Computed values

Calculations on interstitial H near the interface of amorphous Al2O3 on ZnO(11-20) (d = 2.3 Å from interface 1 into ZnO, 1 O bond(s) for q = +1, 2 Zn bond(s) for q = -1) with r2SCAN (remark: one site in one model; one charge is only metastable; the same calculation in HSE06 missed its lab check) yield a (+1/0) charge transition level above the VBM of ZnO of 4.04 eV and a (+1/-1) charge transition level above the VBM of ZnO of 2.37 eV.